Simulation summary

PET-MAD-S 1.6 (machine-learned potential) gives Ti₄Mg₃ in P6/mmm, hexagonal a C44 of 18.88 GPa, a Poisson's ratio (Voigt–Reuss–Hill average) of 0.346, a longitudinal wave velocity of the polycrystalline aggregate of 5.794 km s⁻¹, a S-wave velocity of the polycrystalline material of 2.813 km s⁻¹ and a Debye characteristic temperature from elastic data of 355.4 K.